DFT results

## the aqueous conversion of [Bi(H2PO4)(OH)(H2O)4]⁺ (pentagonal pyramidal, singlet, ligand bound by 1 phosphoryl O, protonated at phosphoryl O ×2) to [Bi(H2PO4)(OH)(H2O)3]⁺ (square pyramidal, singlet, ligand bound by 1 phosphoryl O, protonated at phosphoryl O ×2), balanced by liquid water; ligand, in any protonation state: phosphate
LC-ωPBE-D3(BJ)/SMD//B3LYP-D4 with no outer waters results
remark: not checked against measurements
standard Gibbs free energy change at 25 °C: -4.0 kJ/mol

## the reaction Al(CH3)2* → Al(CH3)* + CH3* on Al/Sc-terminated Al3Sc(111)
r²SCAN+rVV10//rev-vdW-DF2 results
remark: the same calculation in rev-vdW-DF2 missed its lab check
activation energy from the adsorbed reactant: 0.79 eV

## Gd-substituted Al$_{0.75}$Sc$_{0.25}$N in the layered hexagonal phase, kept flat, with Gd at 16.7% cation-site occupancy, fully relaxed, single Al$_{28}$Sc$_{12}$Gd$_8$N$_{48}$ SQS
PBEsol results
remark: not checked against measurements
unit-cell dimension a: 3.521 Å
unit-cell dimension along the c axis: 4.453 Å

## S at the Σ11 (113)[1-10] symmetric tilt grain boundary in fcc Ir, substituting for Ir, 1.17 solute atoms per nm²
r2SCAN results
min. S-Ir interatomic distance, d$_{min}$: 2.31 Å
Bader charge of the S solute: -0.24 e
segregation-induced normal expansion of the grain boundary, relative to the undecorated boundary: 0.00 Å